Simulation summary

compound & space group & case & experiment & functional & result \\
\hline
tetragonal W3CrO12 & #107 & keeping the W3MoO12 lattice & - & EV93 & reflectance at 589 nm 29.12 %; refractive index at 589 nm 2.652; refractive index at 193 nm 0.948; extinction coefficient at 193 nm 1.261 \\
orthorhombic lutetium sesquioxide & #63 & - & Lu2O3 (C, Ia-3): refractive index 1.927 (at 589 nm) & HSE06+BSE & reflectance at 589 nm 12.79 %; refractive index at 589 nm 2.113 \\
CdMg3S4 & Pmm2 & - & - & HSE06+BSE & reflectance at 589 nm 16.04 %; refractive index at 589 nm 2.336 \\
tetragonal Hf2RhPd3 & #99 & - & - & DFT-r2SCAN & reflectance at 589 nm 38.91 %; refractive index at 589 nm 2.821; extinction coefficient at 589 nm 1.968; refractive index at 193 nm 1.520; extinction coefficient at 193 nm 2.484 \\